Computed values

initially clean W(110) surface with F at a coverage of 14.2 × 10¹⁴ cm⁻², recoil ejection of F from the surface, kick along the outward normal to the F atom, which has 2 F-W bonds to the surface and is outermost, 0.85 nm² cell at 0 K, one trajectory after a recoil of 5.66 eV by r2SCAN molecular dynamics → displacement of F along the outward surface normal after 7.38 fs 0.54 Å, displacement of F along the outward surface normal after 16.2 fs 1.06 Å, displacement of F along the outward surface normal after 25.38 fs 1.50 Å, displacement of F along the outward surface normal after 39.2 fs 2.03 Å, displacement of F along the outward surface normal after 55.61 fs 2.57 Å
initially bare Al(111), then modified (added F: 21.8 per nm²), recoil ejection of F from the surface, kick along the outward normal to the F atom, which has 2 F-Al bonds to the surface and is outermost, 0.83 nm² cell at 0 K, one trajectory after a recoil of 9.782 eV by r2SCAN molecular dynamics (remark: the fragment may still share charge with the slab where its flight was stopped) → displacement of F along the outward surface normal after 5.53 fs 0.54 Å, displacement of F along the outward surface normal after 11.71 fs 1.07 Å, displacement of F along the outward surface normal after 17.67 fs 1.51 Å, displacement of F along the outward surface normal after 26.07 fs 2.04 Å, displacement of F along the outward surface normal after 36.06 fs 2.57 Å, displacement of F along the outward surface normal after 45.71 fs 3.01 Å